Simulation summary

1. SrRuO3(O2) (P21/m, no. 11): DFT (r2SCAN) average volume per atom 13 Å3/atom
2. Sr2B (I4/mmm, no. 139): DFT (r2SCAN) average volume per atom 38 Å3/atom
3. SrIr2O5 (Pmma): DFT (r2SCAN) average volume per atom 12 Å3/atom
4. HfGe3 (Cmcm, no. 63): DFT (r2SCAN) average volume per atom 18 Å3/atom
5. Y2Si5 (P-62m, no. 189): DFT (r2SCAN) average volume per atom 20 Å3/atom
6. Mg2TaO4 (P3m1, no. 156): DFT (r2SCAN) average volume per atom 11 Å3/atom
7. Ge2IrO6 (Pmn21, no. 31): DFT (r2SCAN) average volume per atom 10 Å3/atom
8. NdNi2SbO6 (P63/m, no. 176): r²SCAN+U+rVV10 average volume per atom 12 Å3/atom
9. IrAg (R-3m): DFT (r2SCAN) average volume per atom 16 Å3/atom
10. SrGaSn5 (R3m, no. 160): DFT (r2SCAN) average volume per atom 32 Å3/atom
11. ZnAlPO (C2/c, no. 15): r²SCAN+rVV10 average volume per atom 16 Å3/atom
12. SrBiCl5 (Pca21, no. 29), spin-unpolarized: r²SCAN+rVV10 average volume per atom 25 Å3/atom